Simulation summary

crystal	space group	case	measured	theory	remark	surface formation energy [J m-2]
(11-20)-oriented ordered In0.5Ga0.5As0.5Sb0.5 surface	R3m	t_film = 6.6 Å	-	PET-MAD-S 1.6+D3(BJ) (machine-learned potential)	-	0.7
Ba2HfO4	I4/mmm	(001) surface, 13.6 Å film	-	DFT (LDA)	doubtful: it includes the strain energy of another functional's geometry	0.8
(100)-oriented CdSnO3 surface	C2/m	t_film = 5.8 Å	-	DFT-PBE	-	0.7
PbSnO2	R3m	(11-20) surface, 5.7 Å film	-	DFT-PBE	-	0.0
(100)-oriented Sc2O3 surface	C2/m	t_film = 22.5 Å	-	rev-vdW-DF2	doubtful: it includes the strain energy of another functional's geometry	1.2
(110)-oriented zinc-blende AlAs surface	F-43m	t_film = 6.0 Å	-	DFT-PBEsol	-	0.9
(001)-oriented α-MoSi2 surface	-	t_film = 11.7 Å	-	SevenNet-l3i5 (machine-learned potential)	-	1.7
(11-20)-oriented ordered Mg0.5Cd0.5Te surface	P3m1	t_film = 4.6 Å	-	DFT-PBEsol	-	0.3
(001)-oriented Au surface	I4/mmm	t_film = 5.7 Å	Au (Fm-3m): mean surface energy = 1.41 J/m² (at melting point, in vacuum, zero creep)	DFT-PBE	doubtful: it includes the strain energy of another functional's geometry	1.0
Ta2NbC3	P-62m	(10-11) surface, 5.0 Å film	-	PET-OMat-S (machine-learned potential)	-	2.2
(111)-oriented AuSn2 surface	Fm-3m	t_film = 15.3 Å	-	revPBE	doubtful: it includes the strain energy of another functional's geometry	0.3
(110)-oriented NaSi2N3 surface	Cmc2_1	t_film = 4.8 Å	-	DFT-PBEsol	-	1.4
InGa2B2P5	I-4m2	(100) surface, 5.4 Å film	-	MACE-MPA-0 (machine-learned potential)	-	0.6
(001)-oriented Fe2Co surface	Fmmm	t_film = 18.1 Å	-	PET-OMat-S (machine-learned potential)	-	2.5
(11-20)-oriented w-BN surface	P6_3mc	t_film = 7.7 Å	-	DFT-PBEsol	doubtful: it includes the strain energy of another functional's geometry	2.5
(110)-oriented TiMoN surface	I4_1md	t_film = 4.4 Å	-	vdW-DF-C09	doubtful: it includes the strain energy of another functional's geometry	3.4
(010)-oriented Tl2BiSbSe4 surface	C2/m	t_film = 6.3 Å	-	PET-OMat-S (machine-learned potential)	-	0.4
(010)-oriented TiWGa6 surface	C2/m	t_film = 3.8 Å	-	PET-MAD-S 1.6 (machine-learned potential)	-	1.5
Ga3PAsSb	P3m1	(11-20) surface, 8.2 Å film	-	WC	doubtful: it includes the strain energy of another functional's geometry	0.6
(111)-oriented bcc Fe surface	Im-3m	t_film = 14.6 Å	Fe (δ, Im-3m): mean surface energy = 1.91 J/m² (at melting point, in argon, zero creep)	EAM (force field)	-	2.0
(100)-oriented BaSrBi surface	Imm2	t_film = 5.1 Å	-	PET-MAD-S 1.6+D3(BJ) (machine-learned potential)	-	0.4
(110)-oriented α-CsCl surface	-	t_film = 17.2 Å	-	DFT (r2SCAN)	doubtful: it includes the strain energy of another functional's geometry	0.2
(101)-oriented Ni2TlS2 surface	I4/mmm	t_film = 10.7 Å	-	DFT (r2SCAN)	doubtful: it includes the strain energy of another functional's geometry	0.4
(11-20)-oriented TaWMo surface	P3m1	t_film = 11.3 Å	-	rev-vdW-DF2	doubtful: it includes the strain energy of another functional's geometry	3.3